Compound & Symmetry & Method & Remark & Enthalpy of formation [eV/atom] \\
\hline
V2PSe2 & R-3m & MACE-MPA-0 (machine-learned potential) & doubtful: it includes the strain energy of another functional's geometry & -0.6 \\
trigonal As$_{2}$SbTe$_{3}$ & P-3m1 & DFT (LDA) & doubtful: it includes the strain energy of another functional's geometry & 0.0 \\
monoclinic IN$_{3}$Pb & P2$_{1}$/m & PET-OMAD-S (machine-learned potential) & - & 0.0 \\
Pt3Nb2S8 & P-3m1 & r2SCAN+D3(BJ) & - & -0.7 \\
orthorhombic NaLi$_{2}$AgI$_{4}$ & Aem2 & r2SCAN+D3(BJ)-ATM & - & -1.3 \\
rhombohedral CoO$_{6}$WY$_{2}$ & R-3 & r2SCAN-L & doubtful: it includes the strain energy of another functional's geometry & -2.6 \\
cubic Sr$_{6}$TaO$_{8}$ & Fm-3m & DFT-r2SCAN & - & -3.0 \\
tetragonal BaSrYNbO$_{6}$ & I-4 & DFT-PBEsol & - & -3.2 \\